Q: What does RPBE-D3//r²SCAN+rVV10 give for ReO3Me adsorbed on α-cristobalite SiO2(101) with 4.9 single silanols per nm² (coverage 0.61 per nm², intact) (remark: the same calculation in r2SCAN+rVV10 missed its lab check)?
A: The E_slab+ads − E_slab − E_ads,free is -0.58 eV.

Q: What does r²SCAN + T-matrix and Boltzmann transport give for H on O's site in α-Al2O3 in R-3c (charge +1, no free-carrier scattering, 1e20 defects/cm³, averaged over directions) (remark: this method missed its lab check on dopants that give free carriers)?
A: The κL (300 K, defect mass perturbation only) is 39.1 W/m-K.

Task: estimate the RPBE//rev-vdW-DF2 result for Ni(PF₃)₂(a) → Ni(PF₃)(a) + PF₃(a) at the Si-terminated NiSi₂(111) surface (remark: this method puts whole depositions too far uphill).
Answer: surface reaction energy ΔE, each adsorbate in its own cell -0.13 eV

Q: What does HISS give for an Ir-on-Hf substitution (Ir_Hf) in monoclinic HfO₂ (net spin 0 μB at charge -1 and 1 μB at charge -2) (remark: a lower electronic state was found; one charge is never the lowest (negative U); one vibration describes it poorly; from an extrapolated curve; such barriers missed their lab check, and real ones can be far lower)?
A: The classical electron capture barrier at charge -1 from the configuration coordinate diagram is 0.27 eV and the Marcus electron-capture barrier, q = -1 is 0.20 eV.